Q: What does GGA-PBEsol give for ordered LiTa0.5Nb0.5O3 (No. 15) (remark: doubtful)?
A: The orientationally averaged effective hole mass (harmonic average) is 1.484 m0.

Task: estimate the GGA-PBEsol result for LaAuTi2O6 (P4/mmm) (remark: doubtful).
Answer: orientationally averaged effective hole mass (harmonic average) 1.346 m0

Task: estimate the GGA-PBE result for SnHfSr2O6 (No. 12) (pressurized to 12 GPa) (remark: doubtful).
Answer: orientationally averaged effective hole mass (harmonic average) 2.138 m0

Q: What does r²SCAN give for W2SSe3 (Pmn21) (-2.25% biaxial strain in the (001) plane)?
A: The orientationally averaged effective hole mass (harmonic average) is 0.883 m0.

Q: What does r²SCAN give for ordered ScGe0.5Sn0.5O3 (No. 146)?
A: The orientationally averaged effective hole mass (harmonic average) is 2.257 m0.

Q: What does DFT-LDA give for ordered W0.5Mo0.5SSe (No. 6) ((001) biaxial strain, ε∥ = -4.5%, ε⊥ = 0)?
A: The orientationally averaged effective hole mass (harmonic average) is 0.998 m0.

Q: What does DFT-LDA give for LiC (Immm) (-0.75% biaxial strain in the (100) plane)?
A: The orientationally averaged effective hole mass (harmonic average) is 1.768 m0, the elastic strain energy is 0.623 meV/atom and the ⟨σ∥⟩ (tension positive) is -1.159 GPa.

Task: estimate the GGA-PBEsol result for ordered Hf0.5Zr0.5Se2 (No. 11) (-3% axial strain along [100] at fixed cross-section).
Answer: orientationally averaged effective hole mass (harmonic average) 0.255 m0